Simulation summary

| formula | case | theory | remark | charge-transition level (+1/-1) above the valence band edge of bixbyite In₂O₃ [eV] |
|---|---|---|---|---|
| Zn on In's site near the interface of amorphous Al2O3 on bixbyite In2O3(001) | 3.9 Å into the bixbyite In2O3 from interface 1 | HSE | one site in one model; this method missed its lab check | 0.92 |